Calculated properties

TaNi3, (0001) film, about 13 Å thick, with Fe for the outermost Ni | BEEF-vdW | net magnetic moment μ: 0.38 μB/atom
CrTiZrN3(110) slab (I4mm, tetragonal), 8.7 Å thick film | HSE06 | net magnetic moment μ: 0.44 μB/atom